First-principles data

[r2SCAN+rVV10] single Ni adatom on free-standing pristine monolayer 1H-MoS2 under 2% biaxial tensile strain, at the transition state for passing through: distance from the sheet's mid-plane = 0.00 Å, Bader charge of Ni = 0.22 e, Hirshfeld spin population of Ni, N↑ − N↓ = 0.00 μB, total magnetic moment = 0 μB, shortest Ni–Mo distance d_min = 2.22 Å, shortest Ni–S distance d_min = 2.42 Å
[r2SCAN+rVV10] Ag single atom on freestanding graphene with a one-hexagon pore whose 6 edge atoms are singly passivated by F, where it lands (remark: this method missed its lab check): distance from the sheet's mid-plane = 2.82 Å
[r2SCAN+rVV10] Zn adatom on free-standing DV-graphene, at the transition state for passing through: distance from the sheet's mid-plane = 1.33 Å, Bader charge of Zn = 0.68 e, Hirshfeld spin population of Zn, N↑ − N↓ = 0.00 μB, total magnetic moment = 0 μB, shortest Zn–C distance d_min = 2.10 Å, energy penalty for distorting the sheet = 0.99 eV
[r2SCAN+rVV10] single iron adatom on suspended monolayer HfS2 (1T polytype) without defects, at the transition state for passing through: distance from the sheet's mid-plane = 0.00 Å, Bader charge of Fe = 0.46 e, Hirshfeld spin population of Fe, N↑ − N↓ = 2.57 μB, total magnetic moment = 2 μB, shortest Fe–S distance d_min = 2.25 Å, shortest Fe–Hf distance d_min = 2.50 Å
[r2SCAN+rVV10] Sc adatom on free-standing DV-graphene, where it lands (remark: this method missed its lab check): distance from the sheet's mid-plane = 1.14 Å
[r2SCAN+rVV10] isolated In atom on substrate-free 1T-HfSe2 single layer with a cross-layer Se vacancy pair on nearest-neighbour top and bottom sites, at the transition state for passing through: distance from the sheet's mid-plane = 0.00 Å, Bader charge of In = -0.15 e, shortest In–Hf distance d_min = 2.70 Å, energy penalty for distorting the sheet = 0.60 eV
[r2SCAN+rVV10] single Pd adatom on free-standing pristine monolayer 1H-MoS2 under 2% biaxial tensile strain, where it lands (remark: this method missed its lab check): distance from the sheet's mid-plane = 2.76 Å
[r2SCAN+rVV10] Al adatom on free-standing DV-graphene with 4 rim C atoms exchanged for O, where it lands (remark: this method missed its lab check): distance from the sheet's mid-plane = 1.45 Å
[r2SCAN+rVV10] V adatom on free-standing DV-graphene, at the transition state for passing through: distance from the sheet's mid-plane = 0.07 Å, Bader charge of V = 1.60 e, Hirshfeld spin population of V, N↑ − N↓ = 1.11 μB, total magnetic moment = 1 μB, shortest V–C distance d_min = 1.85 Å, energy penalty for distorting the sheet = 2.71 eV
[r2SCAN+rVV10] K adatom on free-standing single-layer 1H-MoS2 with a 21.8° tilt boundary of 5- and 7-fold rings containing S-S bonds, at the transition state for passing through: distance from the sheet's mid-plane = 0.00 Å, Bader charge of K = 0.60 e, shortest K–Mo distance d_min = 2.61 Å, shortest K–S distance d_min = 2.71 Å, energy penalty for distorting the sheet = 3.15 eV
[r2SCAN+rVV10] Y adatom on free-standing single-layer 1H-MoS2 with a 21.8° tilt boundary of 5- and 7-fold rings containing Mo-Mo bonds, where it lands (remark: this method missed its lab check): distance from the sheet's mid-plane = 2.43 Å
[r2SCAN+rVV10] Re adatom on free-standing DV-graphene with 4 rim C atoms exchanged for N, where it lands (remark: this method missed its lab check): distance from the sheet's mid-plane = 0.38 Å
[r2SCAN+rVV10] isolated Pt atom on substrate-free 1H-WSe2 single layer with two side-by-side through-thickness Se divacancies, at the transition state for passing through: distance from the sheet's mid-plane = 0.14 Å, Bader charge of Pt = -0.88 e, Hirshfeld spin population of Pt, N↑ − N↓ = 0.00 μB, total magnetic moment = 0 μB, shortest Pt–W distance d_min = 2.34 Å, energy penalty for distorting the sheet = 3.20 eV
[r2SCAN+rVV10] single Sr atom on freestanding pristine graphene, at the transition state for passing through: distance from the sheet's mid-plane = 0.04 Å, Bader charge of Sr = 1.41 e, Hirshfeld spin population of Sr, N↑ − N↓ = 0.00 μB, total magnetic moment = 0 μB, shortest Sr–C distance d_min = 2.24 Å, energy penalty for distorting the sheet = 15.68 eV
[r2SCAN+rVV10] one Cu atom on unsupported 1H-MoS2 monolayer at 2% biaxial tensile strain with a closest pair of S vacancies split between the two faces, at the transition state for passing through: distance from the sheet's mid-plane = 0.00 Å, Bader charge of Cu = -0.49 e, Hirshfeld spin population of Cu, N↑ − N↓ = 0.02 μB, total magnetic moment = 1 μB, shortest Cu–Mo distance d_min = 2.22 Å, energy penalty for distorting the sheet = 2.38 eV
[r2SCAN+rVV10] one W atom on free-standing pristine monolayer h-BN, at 6% biaxial tension, at the transition state for passing through: distance from the sheet's mid-plane = 0.24 Å, Bader charge of W = 1.17 e, Hirshfeld spin population of W, N↑ − N↓ = 0.10 μB, total magnetic moment = 0 μB, shortest W–N distance d_min = 1.95 Å, shortest W–B distance d_min = 2.00 Å
[r2SCAN+rVV10] Na adatom on free-standing DV-graphene with 4 rim C atoms exchanged for O, at the transition state for passing through: distance from the sheet's mid-plane = 0.00 Å, Bader charge of Na = 0.88 e, shortest Na–O distance d_min = 2.02 Å, energy penalty for distorting the sheet = 0.64 eV
[r2SCAN+rVV10] lone Sb atom on a substrate-free pristine InSe single layer, where it lands (remark: this method missed its lab check): distance from the sheet's mid-plane = 5.43 Å
[r2SCAN+rVV10] one Ru atom on unsupported 1H-MoS2 monolayer at 4% biaxial tensile strain with a closest pair of S vacancies split between the two faces, at the transition state for passing through: distance from the sheet's mid-plane = 0.00 Å, Bader charge of Ru = -0.37 e, shortest Ru–Mo distance d_min = 2.33 Å, energy penalty for distorting the sheet = 1.75 eV
[r2SCAN+rVV10] single Bi adatom on a free-standing pristine 1H-MoTe2 monolayer, where it lands (remark: this method missed its lab check): distance from the sheet's mid-plane = 4.72 Å
[r2SCAN+rVV10] single nickel adatom on suspended monolayer TiS2 (1T polytype) without defects, at the transition state for passing through: distance from the sheet's mid-plane = 0.17 Å, Bader charge of Ni = 0.08 e, Hirshfeld spin population of Ni, N↑ − N↓ = 0.00 μB, total magnetic moment = 0 μB, shortest Ni–S distance d_min = 2.06 Å, shortest Ni–Ti distance d_min = 2.28 Å
[r2SCAN+rVV10] K adatom on free-standing N-doped monovacancy graphene, with the 3 atoms around the C vacancy replaced by N, where it lands (remark: this method missed its lab check): distance from the sheet's mid-plane = 2.18 Å
[r2SCAN+rVV10] free-standing pristine h-BN monolayer with one V adatom, where it lands (remark: this method missed its lab check): distance from the sheet's mid-plane = 2.28 Å
[r2SCAN+rVV10] isolated Cr atom on substrate-free 1H-MoTe2 single layer with a through-thickness Te divacancy, one Te atom missing from each face at the same lateral site, where it lands (remark: this method missed its lab check): distance from the sheet's mid-plane = 2.18 Å